Mo3WS6 (molybdenum tungsten sulfide) [No. 6]
functional: SevenNet-l3i5 (machine-learned potential)
volume: 16.8 Å³ per atom

In4PAs2Sb [No. 115], neutral vacancy on the P sublattice, 32-atom cell, from the pure elements
functional: DFT (PBEsol)
formation energy: 2.34 eV

Co4Pd intermetallic [No. 164]
functional: DFT (PBEsol)
lattice constant a: 2.546 Å
lattice constant c: 20.30 Å
density: 9.973 g/cm³
mean distance to the nearest neighbour: 2.436 Å
shortest distance between two atoms: 2.391 Å

Ti2V4W3 intermetallic [No. 164], (10-11) surface plane, 10.2 Å film
functional: HSEsol
density of states within about 0.2 eV of the Fermi level: 0.464 states/eV per atom
spin polarisation near the Fermi level: -22.49 %
largest spin moment on one atom: 2.366 μB